Calculated properties

Compound  System  Functional  Remark  Result
reaction RuO(PhEt)* → RuO* + PhEt* on Ru(10-11)  PhEt: ethylbenzene  r2SCAN+rVV10//rev-vdW-DF2  the same calculation in rev-vdW-DF2 missed its lab check  activation barrier from the adsorbed reactant 0.31 eV
the reaction Ni(EtCp)2* → Ni(cyclo[C(CHCH3)CHCHCHCH])(EtCp)* + H* on Al/Ni-terminated NiAl(110)  -  optB88-vdW//rev-vdW-DF2  the same calculation in rev-vdW-DF2 missed its lab check  activation barrier from the adsorbed reactant 0.95 eV; energy of the transition state relative to the gas-phase reactant -0.19 eV
reaction Sc(N(CH3)2)3* → Sc(CH3NCH2)(N(CH3)2)2* + H* on Al/Sc-terminated Al3Sc(111)  -  rev-vdW-DF2  this method missed its lab check  activation barrier from the adsorbed reactant 0.75 eV; energy of the transition state relative to the gas-phase reactant -2.01 eV
CH2C(CH)CH2* → CH2CCH2* + CH* on Al/Ir-terminated IrAl(110)  -  r2SCAN+rVV10//rev-vdW-DF2  the same calculation in rev-vdW-DF2 missed its lab check  activation barrier from the adsorbed reactant 0.63 eV
reaction IrCp(CO)2* → Ir(CO)2* + (Cp)* on Ir(111)  -  rev-vdW-DF2  this method missed its lab check  activation barrier from the adsorbed reactant 0.41 eV; energy of the transition state relative to the gas-phase reactant -3.15 eV
elementary step WOCl2* + * → WCl2* + O* on tetragonal WSi2(112) with Si termination  -  rev-vdW-DF2  this method missed its lab check  activation barrier from the adsorbed reactant 0.58 eV
reaction Hf(N(CH3)2)4(NH)* → Hf(N(CH3)2)4* + NH* on Hf/N-terminated HfN(100)  -  optB88-vdW//rev-vdW-DF2  the same calculation in rev-vdW-DF2 missed its lab check; the program warned about an electronic state  activation barrier from the adsorbed reactant 1.94 eV
MoO2Br2(ads) → MoOBr2(ads) + O(ads) on Mo(110) at a CH3 precoverage of 7.1 nm⁻²  1.12 nm² cell  RPBE//rev-vdW-DF2  -  activation barrier from the adsorbed reactant 0.87 eV; energy of the transition state relative to the gas-phase reactant 0.40 eV; energy of the transition state less that on the clean surface, both relative to the gas 3.37 eV
the reaction cyclo[C(CHC)CCHCHCH]* → CCHCHCHCCHC* on Rh(211)  -  RPBE//rev-vdW-DF2  -  activation barrier from the adsorbed reactant 0.99 eV
the reaction CNH* → CN* + H* on Al-terminated Al3Ti(110)  -  RPBE//rev-vdW-DF2  -  activation barrier from the adsorbed reactant 1.19 eV
the reaction CHCHCHCHCCHCHCH* → CHCHCHCHC* + CHCHCH* on Al-terminated θ-CuAl2(001)  -  optB88-vdW//rev-vdW-DF2  the same calculation in rev-vdW-DF2 missed its lab check; the surface itself rearranges  activation barrier from the adsorbed reactant 0.96 eV
surface reaction Mo(C6H6)(NH2)(ads) → Mo(NH2)(ads) + C6H6(ads) on Mo/N-terminated β-Mo2N(001)  -  optB88-vdW//rev-vdW-DF2  the same calculation in rev-vdW-DF2 missed its lab check; DFT didn't follow the whole path  activation barrier from the adsorbed reactant 0.88 eV
the reaction Mo(OH)Cl4* → MoOCl4* + H* on Si-terminated hexagonal MoSi2(10-11)  -  r2SCAN+rVV10//rev-vdW-DF2  the same calculation in rev-vdW-DF2 missed its lab check; the surface itself rearranges  activation barrier from the adsorbed reactant 1.03 eV
surface reaction COH(ads) → OH(ads) + C(ads) on Si-terminated C49-TiSi2(021) (indexed with a < c < b)  -  RPBE//rev-vdW-DF2  -  activation barrier from the adsorbed reactant 0.33 eV
Co–C2H4 bond cleavage in adsorbed Co(C2H4), giving Co* + C2H4*, on Co(0001)  -  RPBE//rev-vdW-DF2  the saddle has no imaginary mode on a rigid slab  activation barrier from the adsorbed reactant 0.77 eV
dissociation of adsorbed CHOH into COH* and H* on Si-terminated Mo3Si(110)  -  r2SCAN+rVV10//rev-vdW-DF2  the same calculation in rev-vdW-DF2 missed its lab check  activation barrier from the adsorbed reactant 0.90 eV
the reaction cyclo[CH2CH2CH2CHCH]* → cyclo[CH2CH2CHCHCH]* + H* on Si-terminated TaSi2(10-12)  -  RPBE//rev-vdW-DF2  -  activation barrier from the adsorbed reactant 0.79 eV; energy of the transition state relative to the gas-phase reactant 0.77 eV
reaction Al(CH3CH(CH2)CH3)2(Me-amd)* → Al(CH3CH(CH2)CH3)(Me-amd)* + CH3CH(CH2)CH3* on Al-terminated RuAl(100)  Me-amd: N,N'-dimethylacetamidinate  r2SCAN+rVV10//rev-vdW-DF2  the same calculation in rev-vdW-DF2 missed its lab check  activation barrier from the adsorbed reactant 0.68 eV; energy of the transition state relative to the gas-phase reactant -1.26 eV
dissociation step *CH2NH → *CH2 + *NH on the (111) facet of Pt  -  rev-vdW-DF2  this method missed its lab check  activation barrier from the adsorbed reactant 1.79 eV; energy of the transition state relative to the gas-phase reactant 0.23 eV
reaction Ta((CH3)3CN)(NH)* → Ta((CH3)3CNH)N* on N-terminated ε-TaN(10-11)  -  RPBE//rev-vdW-DF2  -  activation barrier from the adsorbed reactant 1.59 eV
reaction SiI3CH3* → SiI2CH3* + I* on Si-terminated ZrSi2(021) (axes c < a < b)  -  r2SCAN+rVV10//rev-vdW-DF2  the same calculation in rev-vdW-DF2 missed its lab check  activation barrier from the adsorbed reactant 0.18 eV; energy of the transition state relative to the gas-phase reactant -0.57 eV
Nb(CO)2* → Nb(CO)* + CO* on Si-terminated NbSi2(10-12)  -  optB88-vdW//rev-vdW-DF2  the same calculation in rev-vdW-DF2 missed its lab check; the barrier may be too low, as DFT didn't follow the whole path  activation barrier from the adsorbed reactant 0.64 eV
the reaction (CH3)2NNH2* → N(CH3)2* + NH2* on Cu(111)  -  rev-vdW-DF2  this method missed its lab check  activation barrier from the adsorbed reactant 0.88 eV; energy of the transition state relative to the gas-phase reactant -0.02 eV
reaction cyclo[C(CH2CH3)CH2CH2CHCH]* → EtCpH* + H* on Ni-terminated δ-Ni2Si(100) (axes b < a < c)  EtCpH: 1-ethylcyclopentadiene  RPBE//rev-vdW-DF2  -  activation barrier from the adsorbed reactant 0.30 eV